Simulation summary

- HfIn2 (I41/amd): SevenNet-l3i5 (machine-learned potential) K_0 85 GPa
- Y5PtZn4 (P4/mmm, no. 123): PET-OMat-S (machine-learned potential) elastic stiffness coefficient c44 38.03 GPa, Hill-averaged Poisson ratio 0.275, polycrystalline P-wave velocity 4.060 km/s, shear sound speed (polycrystalline) 2.264 km/s, θ_D from the mean sound velocity 265.6 K
- Ga5AlN5As (P3), neutral Ga vacancy (site 3 of 3), 36-atom cell, from the pure elements: r²SCAN defect formation enthalpy ΔH_f 6.87 eV
- Gd2AgZn (110) (P4/mmm, no. 123), 10.1 Å thick: r²SCAN work function 3.30 eV